Computed values

[r²SCAN] YNiSb2 in P4/nmm: formation energy = -0.75 eV/atom
[r²SCAN] Sc3Mg3PtSi2 in P-62m: mean interband ε2 from 800 to 2500 nm = 28
[r²SCAN] K3PtF7 in P4/mbm: electron density of states mass = 17 m_e, effective density of conduction states at 300 K = 1.8e+21 per cm³, distance to the next conduction band = 0.00 eV, hole mass = 14 m_e, hole density of states mass = 21 m_e, effective density of valence states at 300 K = 2.3e+21 per cm³
[r2SCAN+U] TlPu2Br6 in P-31m: site moments (Pu) = 5.21 μB
[r²SCAN] monoclinic GaNi4Ge3 in #8: elastic constant (C44) = 81.3 GPa, elastic constant (C55) = 56.4 GPa, elastic constant (C66) = 81.3 GPa, elastic constant (C15) = -7.9 GPa, elastic constant (C25) = 1.5 GPa, elastic constant (C35) = -29.5 GPa
[r²SCAN] orthorhombic BiNiMg4 in #71: volume = 21.6 Å³/atom
[r²SCAN] rhombohedral Co7Y2 in #166: density = 7.57 g/cm³
[r2SCAN+rVV10] monoclinic C17H17ClIN3O in #9: mean Bader charge (C) = 0.13 e, mean Bader charge (H) = 0.09 e, mean Bader charge (O) = -1.16 e, mean Bader charge (N) = -0.55 e, mean Bader charge (I) = -0.75 e, mean Bader charge (Cl) = -0.25 e
[r²SCAN] monoclinic Ir3NiCo4 in #12: field gradient Vzz (Ni) = 1.51 ×10²¹ V/m², field gradient's asymmetry (Ni) = 0.74, quadrupole coupling size (Ni) = 5.93 MHz, highest NQR line (Ni) = 3.23 MHz
[r²SCAN] monoclinic Nb2CuTe4 in #12: interband ε2 (3 eV) = 13, interband ε2 (5 eV) = 12
[r²SCAN] tetragonal InTlLi2S4 in #82: mean Bader charge (Li) = 0.89 e, mean Bader charge (Tl) = 0.96 e, mean Bader charge (In) = 1.35 e, mean Bader charge (S) = -1.02 e
[r²SCAN] orthorhombic CuNiY in #51: electrons per atom (filled shells, Y 4d) = 2.2, band centre from the Fermi level (filled shells, Y 4d) = -2.50 eV, electrons per atom (filled shells, Ni 3d) = 8.9, band centre from the Fermi level (filled shells, Ni 3d) = -1.90 eV, electrons per atom (filled shells, Cu 3d) = 9.7, band centre from the Fermi level (filled shells, Cu 3d) = -3.23 eV